Simulation summary

Within PBEsol ΔSCF on r2SCAN+rVV10 geometries, a surface F atom (bonded to Hf; accepting an H bond from N; 1.7 Å below the adsorbate-free surface's top heavy atom) beside intact adsorbed N2H4 on a-HfO2 (6.7 F/nm²) (surface coverage 0.84 nm⁻²) (remark: its lab check passed, but had no case like this; one small patch, and a learned potential made the glass; the surface is metastable, as it has a lower form; a bond of the surface opens) is found to have a F 1s binding energy (referenced to the vacuum level of the adsorbate-free surface, calibrated to one measured line) of 690.76 eV.

Within HSE06 ΔSCF on r2SCAN+rVV10 geometries, a surface F atom (bonded to Al, and to Hf of the adsorbate; accepting an H bond from N; level with the adsorbate-free surface's top heavy atom; one of 2 alike) beside intact adsorbed Hf(NMe2)4 on AlN(10-10), with one F on each top Al and one H on each top N (surface coverage 1.08 nm⁻²) (remark: its lab check passed, but had no case like this) is found to have a F 1s binding energy (referenced to the vacuum level of the adsorbate-free surface, calibrated to one measured line) of 691.84 eV.

Within PBEsol ΔSCF on r2SCAN+rVV10 geometries, an F atom (bonded to Si of the surface; one of 2 alike) of reacted SF6 (split into F4S (with no bond to the surface) and 2 × F (on Si)) on Si(100)-(2×1):F with F–Si–Si–F dimers (surface coverage 0.85 nm⁻²) (remark: its lab check passed, but had no case like this; other products may be lower) is found to have a F 1s binding energy (referenced to the vacuum level of the adsorbate-free surface, calibrated to one measured line) of 692.08 eV.